Simulation summary

When Ba2Cl3Br [P-3m1] is calculated with SevenNet-0 (machine-learned potential), the elastic constant C11 is 50.40 GPa, the elastic constant C12 is 50.80 GPa, the elastic constant C13 is 25.28 GPa, the elastic constant C33 is 41.24 GPa and the elastic constant C44 is 16.44 GPa.
We ran SevenNet-l3i5 (machine-learned potential) on monoclinic NiPd3Ge4 [Pm] and found that its lowest optical phonon at the zone centre (negative if imaginary) is 68.04 cm⁻¹.
We ran DFT (PBEsol) on monoclinic CrPtPdNi [P2/m] ((010) biaxial strain, ε = -0.8%) and found that its volume is 13 Å³ per atom.
When a sheet of TiSSe (+4% uniaxial strain in its plane, at right angles to a shortest lattice vector, other dimensions held) is calculated with HSE06 hybrid DFT, the electron affinity is 5.2 eV.